Computed values

Q: What does PET-OMAD-S (machine-learned potential) give for VIr2Rh (P4/mmm) (+1% biaxial strain in the (110) plane)?
A: The wavenumber of the lowest-lying optical phonon at the Brillouin zone centre (negative if imaginary) is 108.3 cm^-1.

Q: What does r2SCAN give for Ba2HfZrO6 (P4/mmm) (biaxial ε_∥ = -1.6%, (001) plane)?
A: The wavenumber of the lowest-lying optical phonon at the Brillouin zone centre (negative if imaginary) is 39.99 cm^-1.

Task: estimate the PBEsol result for CaPbF6 (Fm-3m) (P = 4 GPa).
Answer: wavenumber of the lowest-lying optical phonon at the Brillouin zone centre (negative if imaginary) -78.29 cm^-1, average high-frequency dielectric constant 2.102, isotropically averaged refractive index n(λ → ∞) 1.450 and linear birefringence (e-ray index minus o-ray index) 0.000

Task: estimate the PBEsol result for Cd2MgSTe2 (P3m1).
Answer: wavenumber of the lowest-lying optical phonon at the Brillouin zone centre (negative if imaginary) 27.40 cm^-1, κ_l,avg (300 K) 4.124 W/(m K), phonon thermal conductivity κ_ph in the plane normal to c at 300 K 4.257 W/(m K), κ_L along the c axis at 300 K 3.858 W/(m K) and directionally averaged lattice thermal conductivity at 300 K without isotope scattering 4.195 W/(m K)

Task: estimate the r2SCAN result for Sr6HfO8 (Fm-3m).
Answer: wavenumber of the lowest-lying optical phonon at the Brillouin zone centre (negative if imaginary) 70.37 cm^-1, κ_l,avg (300 K) 5.016 W/(m K) and directionally averaged lattice thermal conductivity at 300 K without isotope scattering 5.029 W/(m K)

Task: estimate the PET-MAD-S 1.6+D3(BJ) (machine-learned potential) result for K2MgH3F (Immm).
Answer: wavenumber of the lowest-lying optical phonon at the Brillouin zone centre (negative if imaginary) 122.3 cm^-1

Task: estimate the LDA result for Nb2CrMn (Fm-3m).
Answer: wavenumber of the lowest-lying optical phonon at the Brillouin zone centre (negative if imaginary) 241.8 cm^-1

Task: estimate the PBEsol result for SiGe (Imm2) (-2.4% biaxial strain in the (001) plane, other dimensions held).
Answer: wavenumber of the lowest-lying optical phonon at the Brillouin zone centre (negative if imaginary) 86.17 cm^-1

Task: estimate the PET-OMAD-S (machine-learned potential) result for In3Al2P2Sb3 (R3m).
Answer: wavenumber of the lowest-lying optical phonon at the Brillouin zone centre (negative if imaginary) 25.10 cm^-1

Task: estimate the PBEsol result for Z-phase TaCrN (P4/nmm) (biaxial ε_∥ = -0.5%, (100) plane).
Answer: wavenumber of the lowest-lying optical phonon at the Brillouin zone centre (negative if imaginary) 108.2 cm^-1

Task: estimate the PBEsol result for RbNaZnS2 (C2/c) (+1.8% shear strain between [010] and [100]).
Answer: wavenumber of the lowest-lying optical phonon at the Brillouin zone centre (negative if imaginary) 41.85 cm^-1, average high-frequency dielectric constant 4.116 and isotropically averaged refractive index n(λ → ∞) 2.029

Task: estimate the PET-OMat-S (machine-learned potential) result for PbSiGe2 (C2/m) (under uniaxial strain of +1% in the [010] direction).
Answer: wavenumber of the lowest-lying optical phonon at the Brillouin zone centre (negative if imaginary) 28.20 cm^-1

Q: What does PBEsol give for Ta2Ti2CN (P-3m1)?
A: The wavenumber of the lowest-lying optical phonon at the Brillouin zone centre (negative if imaginary) is 51.38 cm^-1.

Task: estimate the r2SCAN result for TcAgF6 (R-3).
Answer: wavenumber of the lowest-lying optical phonon at the Brillouin zone centre (negative if imaginary) 86.52 cm^-1

Task: estimate the r2SCAN result for SrAuAs (P63/mmc).
Answer: wavenumber of the lowest-lying optical phonon at the Brillouin zone centre (negative if imaginary) 51.89 cm^-1

Task: estimate the r2SCAN result for Rh2Cu3 (R-3m) (+0.5% biaxial strain in the (0001) plane).
Answer: wavenumber of the lowest-lying optical phonon at the Brillouin zone centre (negative if imaginary) 71.04 cm^-1